Calculated properties

[HSE06] Al3Pd2RhZr3(10-10) surface (P-62m, No. 189), 12.4 Å film: computed band gap = 0.00 eV